## wurtzite GaN (P63mc), Al on Ga's site next to interstitial N, charge +2, spin 1/2, about C1 symmetry, nucleus: Ga with 4 N at 1.89 to 2.06 Å, 2.84 Å from the atom with the most spin
HSE06 hybrid DFT results
remark: the isotropic part lacks core polarization
isotropic ⁶⁹Ga hyperfine coupling a: 64.3 MHz
axial ⁶⁹Ga hyperfine coupling b (A∥ = a + 2b): 23.9 MHz